crystal & symmetry & system & theory & result \\
\hline
diamond cubic Si & - & (In$_{\mathrm{Si}}$–C$_{\mathrm{i}}$) defect complex, charge -1, Cs symmetry, local vibrational mode: the 2nd highest of 3 & r2SCAN & ¹²C→¹³C isotope shift of the harmonic frequency for the defect's C atom -22.7 cm⁻¹; ²⁸Si→³⁰Si isotope shift of the harmonic frequency for one Si atom 1.76 Å from the defect's C -5.1 cm⁻¹ \\
4H-SiC & P6$_{3}$mc, No. 186 & (Cl$_{\mathrm{C}}$–H$_{\mathrm{i}}$) defect complex, 4H polytype, charge -1, C1 but nearly Cs symmetry, local vibrational mode: the 2nd highest of 3 & r2SCAN & H→D isotope shift of the defect's harmonic vibrational frequency -369.6 cm⁻¹; harmonic frequency ratio r = ω(H)/ω(D) for deuterium substitution of the defect's hydrogen 1.351 \\